When an O atom (bonded to 3 In and 1 Zn at 2.02 to 2.33 Å) in amorphous indium gallium zinc oxide with an atomic ratio of In:Ga:Zn = 4:2:3 (pristine, quenched model 1) is calculated with r2SCAN (remark: such values missed their lab check; a learned potential made the glass), the ¹⁷O C_Q is -1.79 MHz and the EFG tensor asymmetry is 0.80. When near-interface oxygen vacancy in a-HfO2/a-InGaZn4O7 (interface 1, depth 2.7 Å into a-InGaZn4O7, CN(Ga) = 1, CN(Zn) = 3) is calculated with HSE06 (remark: one site in one model), the total spin moment in charge state +1 is 1 μB, the shortest Zn-Zn distance across the vacancy in charge state +1 is 2.64 Å and the maximum Hirshfeld spin moment on a single atom (Zn), charge state +1 is 0.20 μB. When gaseous nBuOH (name: 1-butanol) is calculated with binary-encounter-Bethe (BEB) theory on Hartree-Fock orbitals with an ωB97M-V threshold (remark: not checked against measurements), the energy of the electron-impact ionisation cross-section maximum is 80 eV. When an isolated pair of neutral F and Cs atoms (lowest electronic state found, head-on collision, by centre-of-mass energy) is calculated with scalar-relativistic MP2 (remark: not checked against measurements), the distance of closest approach at 1000 eV is 0.4933 Å and the distance of closest approach at 3000 eV is 0.3254 Å. We ran optB88-vdW//rev-vdW-DF2 on the reaction HCHO* → CH2* + O* on Mo(321) (remark: the same calculation in rev-vdW-DF2 missed its lab check) and found that its forward activation barrier from the adsorbed reactant is 0.24 eV and its E_TS − E(gas-phase reactant) is -2.22 eV. We ran HSE06 on Si on N's site in β-Si3N4 [P63/m] (charge +2, spin 1/2, on the N site with 3 Si at a mean 1.73 Å, about C1 symmetry, nucleus: Si with 1 N at 1.88 Å and 3 Si at 2.21 to 2.33 Å, part of the defect and with the most spin) (remark: the isotropic part lacks core polarization) and found that its eigenvalue of A(²⁹Si) closest to zero is 77.5 MHz, its ²⁹Si A-tensor principal component of second-largest magnitude is 80.9 MHz and its largest-magnitude principal value of the ²⁹Si hyperfine tensor is -97.8 MHz. When hydrogen interstitial near the interface between monoclinic HfO2(001) and amorphous SiO2 (0.6 Å into the monoclinic HfO2 from interface 2, bonded to 1 O at charge +2, bonded to 1 Hf + 1 Si at charge -1, Fermi level at the VBM of monoclinic HfO2, against H2 molecules) is calculated with HISS (remark: one site in one model; a lower state of another sort isn't counted; the H stays a proton, with its electrons on the stack's own atoms; not checked against measurements), the E^f (q = 0) is 2.23 eV. When the etch step (*Si)2(*SiH)GeH + H(g) → (*Si)2GeH2 + *SiH• (H• breaking the Ge-Si dimer bond, from the Ge side) on Si0.5Ge0.5(100)-(2×1), with one H on each dimer atom (at a site where one Ge atom starts bonded to H at 1.54, Si at 2.40, Si at 2.41, Si at 2.44 Å, 1.22 nm² cell) is calculated with r2SCAN+rVV10 (remark: one random arrangement of the alloy), the reaction ZPE change, ΔZPE_rxn (product minus separated reactants) is 0.17 eV. When am-HfO2 with a surface OH concentration of 6.7 per nm² is calculated with r2SCAN on r2SCAN+rVV10 geometries (remark: one small patch, and a learned potential made the glass), the electronic relative permittivity at the centre of a thin slab, normal to its plane is 4.4. When the gas-phase dissociation Y(tBu)Cl2 → YCl2 + tBu is calculated with ωB97M-V//ωB97X-D3(BJ) (remark: not checked against measurements), the bond dissociation energy at 0 K is 2.55 eV. When the reaction CoCp2 → Co(C5H5)* + C5H5* (CoCp2 = bis(cyclopentadienyl)cobalt) at a full inhibitor layer of butanethiol (bound by BuSH → C4H9S* + ½ H2; 6.1 per nm²), less one molecule per cell, on bare (111) face of copper (1.48 nm² supercell, gas pressure 10 Pa) is calculated with transition-state theory on r2SCAN+rVV10 (remark: not checked against measurements; a surface atom is drawn up, over an unknown barrier; from a constrained structure, not a true saddle; with estimated vibrations), the log10(ν / s⁻¹) of the reaction out of the adsorbed state at 250 °C is 12.7 and the log10 of the forward rate constant from the adsorbed state (s⁻¹) at 250 °C is -23.6. We ran LAK on r2SCAN geometries on an O atom (bonded to 1 In, 1 Ga and 2 Zn; 3.29 Å from the defect) at an O vacancy holding one H (charge -1; as H on metal; the missing O was bonded to 1 In, 1 Ga and 2 Zn; nearest metals Ga at 1.2 Å, Ga at 1.7 Å, Ga at 2.8 Å, Zn at 3.0 Å and In at 3.3 Å) in a-InGaZnO4 (cooling rate 3 K/ps) (remark: such values missed their lab check; a learned potential made the glass; it may ionize in a larger cell; metals trap two of the electrons, and in HSE06 such forms are almost never as stable as charge +1; the sign means little, as η is near 1) and found that its ¹⁷O C_Q is 3.04 MHz. When Y3Ni6Ga2 [Im-3m] (at the r2SCAN equilibrium geometry) is calculated with r2SCAN+SOC + Boltzmann transport with a constant mean free path (remark: the same calculation in r2SCAN missed its lab check), the ordinary low-field Hall coefficient R_H at 295 K (negative for electrons) is -0.460 ×10⁻¹⁰ m³/C. We ran harmonic transition-state theory on RPBE//rev-vdW-DF2 on the reaction Ti(N(CH3)2)2Cl* + AlH(CH3)2Cl* → TiH(N(CH3)2)2Cl* + Al(CH3)2Cl* on Al-terminated Al3Ti(110) (remark: an adsorbate has partly split; only an estimate, as no saddle converged) and found that its log10 of the reverse rate coefficient in s⁻¹ per surface site at 300 °C, for unit coverages of the reacting species is 6.0. We ran HSE06 on the molecular O2 interstitial defect in amorphous InGaO (In/Ga = 1/2) (at the edge of a void, settling at charge 0 as a triplet O2 molecule attached by a 2.48 Å O–In bond, the remaining O having zero metal coordination) (remark: a learned potential made the glass; not checked against measurements, and a related check on crystals missed; one site in one model) and found that its defect correlation energy U_eff is 0.08 eV. When the gas-phase ion-pair formation e⁻ + Nb(NMe2)5 → Nb(NMe2)4⁺ + NMe2⁻ + e⁻ is calculated with B2GP-PLYP-D3(BJ)//ωB97X-D3(BJ) (remark: not checked against measurements), the thermochemical threshold E_th(0 K) is 6.53 eV. We ran PBEsol on the polar Pca2₁ phase of Hf0.5Zr0.5O2 with 3.12 cat.% Mg and compensating vacancies on 1.56% of O sites (coherently strained (001) film, -3% biaxial, disorder represented by one Zr16Hf15MgO63 quasirandom cell, single ferroelectric domain, 1-axis long, 3-axis parallel to the fluorite-referenced polarization) (remark: not checked against measurements; functionals disagree widely) and found that its piezoelectric stress constant e33 is -0.19 C/m². We ran r2SCAN on interstitial H in amorphous In-Ga-Zn oxide (In:Ga:Zn = 2:1:2) (161-atom sample no. 1) (remark: a learned potential made the glass; the activation energy is too high, to judge by measurements) and found that its effective long-range hopping barrier with the deepest site as energy zero, charge +1 is 1.25 eV. We ran PBEsol on BAs [F-43m] (in tension along [110], other stresses relaxed) (remark: not checked against measurements) and found that its engineering tensile strain at peak stress is 22.5 %. We ran PBE0-D3(BJ)//ωB97X-D3(BJ) on the gas-phase dissociative electron attachment e⁻ + PtMe3(OH) → PtMe3⁻ + OH (remark: not checked against measurements) and found that its thermochemical threshold E_th(0 K) is 1.13 eV. We ran r2SCAN ΔSCF on a Zn atom (neighbours O at 1.92, 1.96 and 1.99 Å; H at 1.69 Å; nearest metal Ga at 2.91 Å; 1.69 Å from the defect) at an O vacancy holding one H (charge -1; as H on metal; the missing O was bonded to 1 Ga and 3 Zn; nearest metals Zn at 1.7 Å, Zn at 1.8 Å, Zn at 2.3 Å, Ga at 2.8 Å and In at 3.5 Å) in amorphous indium gallium zinc oxide with an atomic ratio of In:Ga:Zn = 1:2:1 (remark: not checked against measurements; a learned potential made the glass; metals trap two of the electrons, and in HSE06 such forms are almost never as stable as charge +1; without the cell's charged background, about 0.2 eV higher per unit of positive charge) and found that its Zn 2p core-level binding energy shift relative to the Zn average in the defect-free film is 0.27 eV. We ran r2SCAN+rVV10 on TiCl4 adsorbed on bare zinc-blende ZnS(110) (molecular adsorption, coverage 0.82 nm⁻²) and found that its closest bonding distance of adsorbate Cl to surface Zn is 2.48 Å, its closest bonding distance of adsorbate Ti to surface S is 2.43 Å and its largest Ti-Cl bond length change upon adsorption is 0.229 Å. When W(CO)6 adsorbed on hydroxylated bixbyite Y2O3(111), with 3.1 bridging OH per nm² (coverage 0.52 per nm², intact) is calculated with r2SCAN+rVV10 (remark: not checked against measurements), the E_slab+ads − E_slab − E_ads,free is -1.63 eV. We ran r2SCAN on interstitial P in HfZrO4 [Pc] (an ordered alloy, in the lowest form on its migration path) (remark: a rival form or path lies close; not checked against measurements) and found that its P_min (q = -1, E_F at VBM), lowest principal value of the elastic dipole tensor P_ij (P > 0 for expansion) is 10.3 eV, its middle principal elastic dipole moment at charge -1, Fermi level at VBM (sign convention: positive expands the crystal) is 26.6 eV and its largest eigenvalue of the defect force-dipole tensor at charge -1, with the Fermi level at the valence band edge (positive when the defect expands the lattice) is 33.4 eV. When the W(110) surface reaction step Al(CH3)3Cl(s) + WCl4(s) → Al(CH3)2Cl(s) + W(CH3)Cl4(s), with (s) denoting an adsorbed surface species is calculated with optB88-vdW//rev-vdW-DF2 (remark: this method puts whole depositions too far uphill; a bond is so stretched that an adsorbate may be little more than its pieces), the ΔE of reaction with adsorbates at infinite separation is 0.22 eV. When an Al-vacancy complex in diamond cubic Si [Fd-3m] (charge -2, spin 1/2, about C2h symmetry, nucleus: Si with 4 Si at 2.34 to 2.37 Å, 2.36 Å from the atom with the most spin, mean of 4 alike) is calculated with HSE06, the integrated spin magnetization in the atom's Voronoi volume is 0.020 electrons, the local p-channel spin population (PAW-sphere projection) is 0.007 electrons and the d-projected spin magnetization within the atom's PAW sphere is 0.001 electrons. We ran HSE06 ΔSCF on an O atom (bonded to 2 Si at 1.66 Å with an angle of 118°; 2.6 Å from the defect's centre; 0.9 Å into the amorphous SiO2 from the interface at the Si face (0001) of 4H-SiC) at an O vacancy (charge 0; 0.9 Å into the amorphous SiO2 from the interface at the Si face (0001) of 4H-SiC) in a stack of nitrided SiO2 on the polar faces of 4H-SiC (remark: atoms' shifts narrowly missed their lab check; one small model of the interface) and found that its O 1s core-level shift (CLS) referenced to the same atom in the defect-free cell is -0.27 eV. When the gas-phase dissociative ionization e⁻ + TiCl3(SMe) → TiCl2(SMe) + Cl⁺ + 2 e⁻ is calculated with r2SCAN-D4//ωB97X-D3(BJ) (remark: not checked against measurements), the thermochemical threshold E_th(0 K) is 17.35 eV. We ran HSE06 ΔSCF on r2SCAN+rVV10 geometries on an N atom (in C2H8N, which has no bond to the surface; bonded to 2 H and 2 C; donating 2 H bonds to O) of reacted HNMe2 (turned into C2H8N (with H from the slab, with no bond to the surface)) on amorphous SiO2 with 4.1 OH per nm² (coverage 0.69 per nm²) (remark: not checked against measurements; one small patch, and a learned potential made the glass; the surface is metastable, as it has a lower form; other products may be lower) and found that its core-level N 1s binding-energy shift (relative to N bonded to H and 2 C in gaseous HNMe2) is 2.12 eV. When a Zn atom (bonded to 4 O; 3.71 Å from the defect) at an O vacancy holding two H (charge 0; as two H on metals; the missing O was bonded to 1 In, 1 Ga and 2 Zn; nearest metals Zn at 1.7 Å, Ga at 1.9 Å, Zn at 2.3 Å, In at 2.4 Å and Zn at 3.5 Å) in amorphous indium gallium zinc oxide with an atomic ratio of In:Ga:Zn = 1:3:2 is calculated with r2SCAN (remark: not checked against measurements; a learned potential made the glass; with the core hole its sign may differ), the Zn 1s XPS binding energy shift (initial-state approximation) referenced to the mean of all Zn sites in the defect-free film is -0.11 eV and the initial-state chemical shift of the Zn 1s XPS binding energy from the same atom's defect-free value is 0.12 eV. We ran r2SCAN+SOC on C14 HfAl2 [P63/mmc] (at the r2SCAN equilibrium geometry) and found that its ballistic-limit conductance per cross-sectional area, current crossing the (0001) plane is 0.147 ×10¹⁵ S/m², its ballistic-limit conductance per cross-sectional area, current crossing the (10-10) plane is 0.155 ×10¹⁵ S/m², its ballistic-limit conductance per cross-sectional area, current crossing the (11-20) plane is 0.159 ×10¹⁵ S/m² and its ballistic-limit conductance per cross-sectional area, current crossing the (10-11) plane is 0.160 ×10¹⁵ S/m². When H_i in a-In-Ga-Zn-O (In:Ga:Zn = 5:1:3) (mean over sites, Fermi level at the conduction band minimum, against ½H2) is calculated with HSE06 (relaxed in HSE06) (remark: a learned potential made the glass; not checked against measurements), the defect formation energy E^f[X^q] for q = +1 is -1.00 eV and the formation energy E_f of the -1 charge state (-1 state restricted to the hydride) is 1.37 eV.